First-principles data

transition-state theory on PBE0-D3(BJ) run on gas-phase reaction WCl5 + H2O → WCl4(OH) + HCl (remark: not checked against measurements; spin-orbit coupling is treated only roughly; the barrier from the reactants' complex may be much higher) finished: log10(k′/s⁻¹), with k′ the pseudo-first-order rate constant at 100 Pa co-reactant and 200 °C = 1.4, log10(k′/s⁻¹), with k′ the pseudo-first-order rate constant at 100 Pa co-reactant and 300 °C = 1.7, log10(k′/s⁻¹), with k′ the pseudo-first-order rate constant at 100 Pa co-reactant and 400 °C = 1.9
transition-state theory on r2SCAN-D4//PBE0-D3(BJ) run on gas-phase reaction NbBr5 + NH3 → NbBr4(NH2) + HBr (remark: not checked against measurements; the saddle lies below the separated products; the barrier from the reactants' complex may be much higher) finished: log10(k′/s⁻¹), with k′ the pseudo-first-order rate constant at 100 Pa co-reactant and 200 °C = -0.9, log10(k′/s⁻¹), with k′ the pseudo-first-order rate constant at 100 Pa co-reactant and 300 °C = -0.3, log10(k′/s⁻¹), with k′ the pseudo-first-order rate constant at 100 Pa co-reactant and 400 °C = 0.1